Calculated properties

compound  symmetry  system  functional  remark  electron work function [eV]
OsBa₂NaO₆  Fm-3m  (110) face, terminated by 2 O, with NaBa₂OsO₂ beneath  r²SCAN  -  4.00
FeB-type PtNd  -  (001) face, PtNd-terminated, with PtNd beneath  r²SCAN  -  2.92
Ni2In3  P-3m1  (10-10) surface, ending in half a plane of In over NiIn  r²SCAN  -  4.35
Al₁₈W₂Mg₃  Fd-3m  (111) face, terminated by 3 Al, with 3 Al and 6 Al beneath  r²SCAN  -  4.46
Zr₂MnSe₄  C2/m  (001) face, Se-terminated, with Zr beneath  r²SCAN  -  4.06
Hf₅CN₄  R-3m  (0001) face, N-terminated, with Hf, N and Hf beneath  r²SCAN  -  6.14
pyrite CuS₂  -  (100) face, S-terminated, with Cu beneath  r²SCAN  -  5.31
Pd₃Y₄Ge  Pmm2  (010) face, Y₂Pd₂-terminated, with Y₂PdGe beneath  r²SCAN  -  3.37
W₃Ta₄Ti  Pmmm  (011) face, terminated by a half-occupied layer of TiTa, with TaW beneath  r²SCAN  -  3.79
Ag₂Eu₃  P4/mbm  (100) face, terminated by a half-occupied layer of Eu, with Ag beneath  r²SCAN  -  2.70
La₃SbO₃  C2/m  (10-2) face, terminated by 2 O, with LaO beneath  r²SCAN  -  2.82
CuMn₃P₄O₁₆  Pm  (001) face, O-terminated, with P and O beneath  r²SCAN  The work function lies outside the usual range, so it may be wrong  9.19